First-principles data

Compound; System; Theory; Remark; Result
aqueous cleavage of the Si-H bond of SiH-H on an edge of a ten-atom cage cut from silicon and capped with H, as on a (100) face (a cluster model of silicon) by water; pure water, 3 explicit water molecules added, direct reaction, no adduct formed; ωB97M-V/C-PCM//B3LYP-D4; this method missed its lab check; "activation free energy at 25 °C (largest rise from the reactants or any earlier minimum) 144.4 kJ mol⁻¹; lg(k/s⁻¹) per bond from Eyring theory in pure H2O at 25 °C -12.5"
gallium zinc oxide (amorphous, 1 Ga per 2 Zn); "O atom (bonded to 1 Ga and 3 Zn; 3.49 Å from the defect) at interstitial H (charge -1; as a hydroxyl; nearest metals Zn at 2.3 Å, Zn at 2.4 Å, Ga at 2.6 Å, Ga at 2.6 Å and Ga at 2.9 Å)"; r2SCAN; "not checked against measurements; a learned potential made the glass; metals trap two of the electrons, and in HSE06 such forms are almost never as stable as charge +1; without the cell's charged background, about 0.2 eV higher per unit of positive charge; with the core hole its sign may differ"; "initial-state O 1s core-level binding energy shift relative to the O average in the defect-free film 0.30 eV; initial-state chemical shift of the O 1s XPS binding energy from the same atom's defect-free value -0.08 eV"
Mo2N(001) slab (β phase, Mo/N termination) with CH3NC adsorbed; -; optB88-vdW//rev-vdW-DF2; the same calculation in rev-vdW-DF2 missed its lab check; ΔE_f (vs. CH4(g), NH3(g), H2(g)) 1.52 eV
rutile TiO2 with 1 Sn for Ti in 8 formula units; (110) film at 0% biaxial strain, space group C2/m; HSE06 on r2SCAN+rVV10 geometries; not checked against measurements; calculated energy band gap 3.5 eV
the reaction SiHBr* → SiBr* + H* on Si-terminated hexagonal MoSi2(10-11); -; RPBE//rev-vdW-DF2; -; activation barrier relative to the adsorbed reactant 0.03 eV
hydroxylated m-ZrO2(-111) (4.5 μ-OH per nm²); "band of the bend of OH bonded to two Zr (the lower in wavenumber of 2 such; 2 modes per cell) at the reacting site before the step O-H* + HfCl4 → O-HfCl3* + HCl, computational cell 1.3 nm² in area"; rev-vdW-DF2; not checked against measurements; I_IR per cell (E ⊥ surface) 70 km/mol
3C-SiC; Zn_i, μ_i = μ_i(pure element) for every species; HSE06; "a lower state may be missing; not checked against measurements"; "defect formation energy with E_F halfway between the VBM and CBM 5.57 eV; thermodynamically stable charge state at E_F = E_VBM + E_g/2 2 e; energy of formation for net charge +2 with the electron chemical potential at the VBM 3.34 eV"
2H-WSe2; Mn_i; r2SCAN+rVV10 with HSE06 band edges; "a lower state may be missing; less sure for a partly filled d or f shell; a charge may not be stable"; "(2+/+) CTL above the VBM 1.00 eV; (2+/+) CTL below the CBM 0.50 eV; (+/0) CTL above the VBM 1.21 eV; (+/0) CTL below the CBM 0.30 eV; (0/-) CTL above the VBM 1.40 eV; (0/-) CTL below the CBM 0.10 eV"
GaN (wurtzite), Be content 8.33% and Si content 8.33% of cation sites; no applied stress, one SQS realization with cell contents Ga40Be4Si4N48; r2SCAN+rVV10; -; "Bader charge of Ga (average) 1.66 e; Bader charge of Be (average) 1.73 e; Bader charge of Si (average) 3.14 e; Bader charge of N (average) -1.79 e"
two-atom system of uncharged Cr and Xe in free space; classical trajectories on the repulsive branch of the lowest potential curve found, at the stated c.m. energy; scalar-relativistic r2SCAN; not checked against measurements; "momentum transfer cross-section σ_mt at a collision energy of 100 eV 4.77 Å²; momentum transfer cross-section σ_mt at a collision energy of 300 eV 2.90 Å²; momentum transfer cross-section σ_mt at a collision energy of 1000 eV 1.50 Å²; momentum transfer cross-section σ_mt at a collision energy of 3000 eV 0.782 Å²"
[HfF3(H2O)5]⁺(aq); snub disphenoid, spin singlet; B3LYP-D4/C-PCM with no outer waters; a structure keeps a stray imaginary mode; "distance from the most positive H to its bonded O atom 0.972 angstrom; ZPE 340.2 kJ mol⁻¹; number of atoms directly bonded to the hafnium atom 8"
amorphous HfO2 with 6.7 OH per nm²; "reaction O-H* + Hf(MeCp)2Me2 → O-Hf(MeCp)2Me* + CH4 (Hf(MeCp)2Me2 = dimethylbis(methylcyclopentadienyl)hafnium) at a full inhibitor layer of butanethiol (bound by BuSH + OH* → C4H9S* + H2O; 3.3 per nm²), less one molecule per cell,, 1.19 nm² cell"; ωB97M-V//r2SCAN+rVV10; "not checked against measurements; one patch of a glass that a learned potential made"; "E_TS relative to the separated reactants -0.56 eV; barrier height measured from the adsorbed state 0.46 eV; E_TS(inhibited) − E_TS(uninhibited), each at its best site -0.12 eV; reaction energy before product desorption, relative to the separated reactants -2.88 eV; ΔE_r for non-interacting reactants going to non-interacting products -2.75 eV"